Computed values

Compound, Symmetry, Functional, Formation enthalpy [eV/atom]
Ba₃Pd₄As₄, "C2/m, no. 12", r²SCAN, -0.97